Within DFT-PBEsol, a neutral vacancy on the F sublattice (VF) (site 4 of 4) in Cd1 F8 Mg3 (No. 10) (24-site supercell) (remark: doubtful) is found to have a net μ_spin per cell of 0.122 Bohr magnetons and a largest atomic spin magnetic moment of 0.022 Bohr magnetons.
Within DFT-PBE, a neutral Sc vacancy in Sc2Ge2Te5 (P-3m1) (36-atom cell) (remark: doubtful: the moment doesn't fit the electron count, so bands are partly filled on this k-mesh) is found to have a net μ_spin per cell of 0.778 Bohr magnetons and a largest atomic spin magnetic moment of 0.186 Bohr magnetons.
Within DFT-r2SCAN, a Cu substitutional on Hg (CuHg) in Hg1 Se1 Te1 Zn1 (No. 160) (1/7 substitution) (remark: doubtful) is found to have a net μ_spin per cell of 0.249 Bohr magnetons and a largest atomic spin magnetic moment of 0.077 Bohr magnetons.
A Fe substitutional on Al (FeAl) in B2 IrAl (1/16 substitution) was studied in RPBE, where its net μ_spin per cell equals 4.088 Bohr magnetons and its largest atomic spin magnetic moment equals 3.096 Bohr magnetons.
A neutral H interstitial in rutile MgF2 (P42/mnm) (24-atom cell) was studied in DFT-r2SCAN, where its net μ_spin per cell equals 1 Bohr magnetons and its largest atomic spin magnetic moment equals 0.629 Bohr magnetons.
Within DFT-PBEsol, a neutral vacancy on the Hf sublattice (VHf) (site 2 of 2) in Ge1 Hf2 O8 Si1 (No. 82) (24-site supercell) is found to have a net μ_spin per cell of 4 Bohr magnetons and a largest atomic spin magnetic moment of 0.576 Bohr magnetons.
Within DFT-PBE, a Ge substitutional on B (GeB) in calcite-type aluminum orthoborate (1/8 substitution) is found to have a net μ_spin per cell of 1 Bohr magnetons and a largest atomic spin magnetic moment of 0.372 Bohr magnetons.
An In substitutional on Mo (InMo) in Mo1 S1 Se3 W1 (No. 156) (1/4 substitution) was studied in PBE+D3(BJ) (remark: doubtful), where its net μ_spin per cell equals 0.446 Bohr magnetons and its largest atomic spin magnetic moment equals 0.092 Bohr magnetons.
A neutral vacancy on the Sb sublattice (VSb) in a sheet of Bi1 Sb1 Se1 Te2 (20-site supercell) was studied in DFT-PBE (remark: doubtful: the moment doesn't fit the electron count, so bands are partly filled on this k-mesh), where its net μ_spin per cell equals 0.555 Bohr magnetons and its largest atomic spin magnetic moment equals 0.044 Bohr magnetons.
A neutral vacancy on the W sublattice (VW) (site 1 of 4) in Se7 Te1 W4 (No. 156) (36-site supercell) was studied in rev-vdW-DF2 (remark: doubtful), where its net μ_spin per cell equals 0.312 Bohr magnetons and its largest atomic spin magnetic moment equals 0.087 Bohr magnetons.
V substituting for W (next to 3 S and 3 Te) in W2S3Te (R3m) (1 in 8) was studied in PBE+D3(BJ) (remark: doubtful), where its net μ_spin per cell equals 0.120 Bohr magnetons and its largest atomic spin magnetic moment equals 0.064 Bohr magnetons.
A Sn substitutional on Al (SnAl) in scandium aluminate (No. 161) (1/8 substitution) was studied in mBJ, where its net μ_spin per cell equals 1 Bohr magnetons and its largest atomic spin magnetic moment equals 0.321 Bohr magnetons.
Within DFT-PBEsol, a Ge substitutional on Al (GeAl) in a sheet of aluminum monosulfide (1/18 substitution) (remark: doubtful) is found to have a net μ_spin per cell of 0.499 Bohr magnetons and a largest atomic spin magnetic moment of 0.007 Bohr magnetons.
Within mBJ, a Ge substitutional on Ga (GeGa) in Al1 Ga1 O3 (No. 161) (1/8 substitution) is found to have a net μ_spin per cell of 1 Bohr magnetons and a largest atomic spin magnetic moment of 0.392 Bohr magnetons.
Within DFT-PBE, Sb substituting for Pb in rock-salt PbTe (Fm-3m) (12.5% Sb) (remark: doubtful: the moment doesn't fit the electron count, so bands are partly filled on this k-mesh) is found to have a net μ_spin per cell of 0.704 Bohr magnetons and a largest atomic spin magnetic moment of 0.139 Bohr magnetons.
A neutral Sn-on-S antisite defect (SnS) (next to 1 Sn and 2 Zr) in S8 Sn1 Ti1 Zr2 (No. 12) (24-site supercell) was studied in DFT (LDA) (remark: doubtful), where its net μ_spin per cell equals 0.319 Bohr magnetons and its largest atomic spin magnetic moment equals 0.118 Bohr magnetons.
Within DFT-r2SCAN, an Al substitutional on Ge (AlGe) in melilite-type Ba2ZnGe2O7 (1/4 substitution) is found to have a net μ_spin per cell of 1 Bohr magnetons and a largest atomic spin magnetic moment of 0.187 Bohr magnetons.
An As substitutional on Se (AsSe) (site 3 of 5) in S3 Se5 W4 (No. 156) (1/15 substitution) was studied in rev-vdW-DF2 (remark: doubtful), where its net μ_spin per cell equals 0.182 Bohr magnetons and its largest atomic spin magnetic moment equals 0.025 Bohr magnetons.
Within DFT-PBEsol, an Al substitutional on Si (AlSi) in Ge1 N4 Si2 (No. 122) (1/8 substitution) is found to have a net μ_spin per cell of 0.999 Bohr magnetons and a largest atomic spin magnetic moment of 0.081 Bohr magnetons.
A neutral Cu interstitial in In2Ga3AlAs6 (P3m1) (36-atom cell) was studied in DFT-PBEsol (remark: doubtful), where its net μ_spin per cell equals 0.146 Bohr magnetons and its largest atomic spin magnetic moment equals 0.014 Bohr magnetons.
Within DFT-PBEsol, a neutral native O interstitial (O(i)) in nickel(II) oxide (No. 166) (28-site supercell) is found to have a net μ_spin per cell of 0.001 Bohr magnetons and a largest atomic spin magnetic moment of 1.219 Bohr magnetons.
Within DFT-r2SCAN, a neutral vacancy on the Al sublattice (VAl) (site 2 of 2) in Al2 Ga3 N5 (No. 160) (40-site supercell) (remark: doubtful: two programs disagree under PBEsol) is found to have a net μ_spin per cell of 3 Bohr magnetons.
A neutral Sn vacancy (site 2 of 2) in Sn3GeO8 (Cmmm) (24-atom cell) was studied in DFT-PBEsol, where its net μ_spin per cell equals 3.996 Bohr magnetons and its largest atomic spin magnetic moment equals 0.469 Bohr magnetons.
A neutral vacancy on the Ba sublattice (VBa) in Ba2 O6 Ti1 Zr1 (No. 225) (30-site supercell) was studied in SCAN, where its net μ_spin per cell equals 2 Bohr magnetons and its largest atomic spin magnetic moment equals 0.138 Bohr magnetons.
Within DFT-PBEsol, a Sb substitutional on Si (SbSi) (site 1 of 2) in O8 Sc1 Si2 Ta1 (No. 119) (1/6 substitution) (remark: doubtful) is found to have a net μ_spin per cell of 0.110 Bohr magnetons and a largest atomic spin magnetic moment of 0.024 Bohr magnetons.
Within HSE03, neutral interstitial H (H(i)) in wurtzite zinc sulphide ((0001)-oriented, in-plane biaxial strain of -0.5%, supercell size 36 atoms) (remark: doubtful) is found to have a net μ_spin per cell of 1 Bohr magnetons.
A neutral vacancy on the Ba sublattice (VBa) in cubic barium fluoride (No. 225) (24-site supercell) was studied in DFT-PBEsol (remark: doubtful), where its net μ_spin per cell equals 2 Bohr magnetons.
Within PBE0, a neutral vacancy on the Sb sublattice (VSb) (next to 4 Al) in Al3 As3 Ga2 Sb2 (No. 8) (30-site supercell) (remark: doubtful) is found to have a net μ_spin per cell of 0.000 Bohr magnetons and a largest atomic spin magnetic moment of 0.001 Bohr magnetons.
Within WC, a Cl substitutional on O (ClO) in soda niter (sodium nitrate) (with 16.7% chlorine) (remark: doubtful) is found to have a net μ_spin per cell of 0.142 Bohr magnetons and a largest atomic spin magnetic moment of 0.023 Bohr magnetons.
Within DFT (LDA), a Se substitutional on Br (SeBr) in vacancy-ordered double perovskite potassium hexabromoplatinate (1/24 substitution) is found to have a net μ_spin per cell of 1 Bohr magnetons and a largest atomic spin magnetic moment of 0.441 Bohr magnetons.
Within DFT-HSE06, a Se substitutional on As (SeAs) (site 2 of 2) in Al3 As1 N1 P1 (No. 156) (1/8 substitution) (remark: doubtful) is found to have a net μ_spin per cell of 0.000 Bohr magnetons and a largest atomic spin magnetic moment of 0.000 Bohr magnetons.
Within DFT-PBE, a neutral vacancy on the Zn sublattice (VZn) (next to 1 S and 3 Se) in S1 Se1 Zn2 (No. 156) ((0001)-oriented, in-plane biaxial strain of -3%, supercell size 36 atoms) (remark: doubtful) is found to have a net μ_spin per cell of 0.249 Bohr magnetons and a largest atomic spin magnetic moment of 0.039 Bohr magnetons.